Formula, Case, Method, Remark, Result
TiN(001)/a-Al₂O₃/TiN(001) stack with 5.2 extra O atoms per nm², "O vacancy (2.1 Å into the amorphous Al2O3 from the electrode's outer plane; nearest its centre are O at 2.0 Å, Al at 2.1 Å and Ti at 2.3 Å) in a stack", PBEsol on r2SCAN geometries, "atoms' shifts narrowly missed their lab check; one small model of the interface; the stack has a lower, rebuilt form", "initial-state O 1s binding energy shift due to the defect, for a single atom 2.0 Å from the defect centre 0.43 eV; initial-state Al 2p binding energy shift due to the defect, for a single atom 2.1 Å from the defect centre 1.06 eV; initial-state Ti 2p binding energy shift due to the defect, for a single atom 2.3 Å from the defect centre -0.36 eV; initial-state N 1s binding energy shift due to the defect, for a single atom 2.9 Å from the defect centre 0.14 eV; initial-state O 1s binding energy shift due to the defect, for a single atom 2.9 Å from the defect centre 1.30 eV; initial-state N 1s binding energy shift due to the defect, for a single atom 3.0 Å from the defect centre 0.12 eV"
orthorhombic Hf0.5Zr0.5O2(100) on amorphous SiO2, "O vacancy with added 2 F (charge +1; spin moment 1 μB; at the interface; nearest its centre are F at 1.0 Å, Hf at 1.5 Å and F at 1.6 Å) in a stack", PBEsol on HSE06 geometries, atoms' shifts narrowly missed their lab check; one small model of the interface; the alloy is an ordered stand-in, "initial-state O 1s binding energy shift due to the defect, for a single atom 3.5 Å from the defect centre -0.12 eV; initial-state O 1s binding energy shift due to the defect, for a single atom 3.6 Å from the defect centre 0.19 eV; initial-state O 1s binding energy shift due to the defect, for a single atom 3.8 Å from the defect centre 0.40 eV; initial-state O 1s BE shift due to the defect for the atom with the lower of 2 distinct values 3.9 Å from its center -0.02 eV; initial-state O 1s BE shift due to the defect for the atom with the higher of 2 distinct values 3.9 Å from its center 0.27 eV; initial-state O 1s binding energy shift due to the defect, for a single atom 4.2 Å from the defect centre 0.10 eV"
SiO₂-on-Si₃N₄ structure, "interstitial O (charge -2; 0.8 Å into the amorphous SiO2 from the interface; nearest its centre are O at 0.0 Å, Si at 1.6 Å and Si at 1.7 Å) in a stack", PBEsol on HSE06 geometries, atoms' shifts narrowly missed their lab check; one small model of the interface; atoms move off their sites, "initial-state O 1s binding energy shift due to the defect, for a single atom 3.2 Å from the defect centre -1.22 eV; initial-state O 1s binding energy shift due to the defect, for a single atom 3.5 Å from the defect centre -0.82 eV; initial-state Si 2p binding energy shift due to the defect, for a single atom 3.7 Å from the defect centre -0.77 eV; initial-state O 1s binding energy shift due to the defect, for a single atom 3.7 Å from the defect centre -1.28 eV"
amorphous Al2O3 on amorphous InGaZnO4, "O vacancy with added Cl (charge +1; 2.1 Å into the amorphous Al2O3 from the interface; nearest its centre are Cl at 0.0 Å, Al at 2.2 Å and In at 2.6 Å) in a stack", PBEsol on HSE06 geometries, atoms' shifts narrowly missed their lab check; one small model of the interface; includes a wider rearrangement of the stack, "initial-state O 1s BE shift due to the defect for the atom with the higher of 2 distinct values 2.9 Å from its center 0.27 eV; initial-state O 1s binding energy shift due to the defect, for a single atom 3.0 Å from the defect centre 0.67 eV; initial-state O 1s binding energy shift due to the defect, for a single atom 3.1 Å from the defect centre 0.35 eV; initial-state O 1s BE shift due to the defect for the atom with the lower of 2 distinct values 3.2 Å from its center 0.31 eV; average initial-state O 1s BE shift due to the defect for the 2 atoms in the higher-valued of 2 groups 3.2 Å from its center 0.40 eV; initial-state Al 2p BE shift due to the defect for the atom with the lower of 2 distinct values 3.2 Å from its center 0.41 eV"